Calculated properties

When the V(N)⁰ defect in molybdenum mononitride (Pnma) (N chemical potential set to that of the pure element) is calculated with PBEsol on rescaled r2SCAN geometries (remark: not checked against measurements; the defect's cell may have distorted, which slightly raises its energy), the formation energy E_f is 2.32 eV.

We ran r2SCAN+rVV10 on rescaled r2SCAN geometries on the V(C)⁰ defect in molybdenum monocarbide (P6̄m2) (C chemical potential set to that of the pure element) (remark: not checked against measurements) and found that its formation energy E_f is 2.13 eV.

We ran RPBE on rescaled r2SCAN geometries on the V(Ta)⁰ defect in tantalum nitride (P6̄2m) (most stable Ta vacancy, Ta chemical potential set to that of the pure element) (remark: not checked against measurements) and found that its formation energy E_f is 2.47 eV.

We ran RPBE on rescaled r2SCAN geometries on the V(Mo)⁰ defect in molybdenum phosphide (P6̄m2) (Mo chemical potential set to that of the pure element) (remark: not checked against measurements) and found that its formation energy E_f is 2.09 eV.

We ran r2SCAN on the V(Al)⁰ defect in ScAl (Pm3̄m) (Al chemical potential set to that of the pure element) (remark: not checked against measurements) and found that its formation energy E_f is 1.44 eV.

We ran PBEsol on rescaled r2SCAN geometries on the V(O)⁰ defect in ruthenium dioxide (P4₂/mnm) (O chemical potential set to that of the pure element) (remark: not checked against measurements; run without spin, though r2SCAN would give the crystal moments) and found that its formation energy E_f is 3.93 eV.

When the V(Al)⁰ defect in Ti₂AlC (P6₃/mmc) (Al chemical potential set to that of the pure element) is calculated with RPBE on rescaled r2SCAN geometries (remark: not checked against measurements), the formation energy E_f is 2.76 eV.

When the V(C)⁰ defect in Ta₂AlC (P6₃/mmc) (C chemical potential set to that of the pure element) is calculated with RPBE on rescaled r2SCAN geometries (remark: not checked against measurements), the formation energy E_f is 2.05 eV.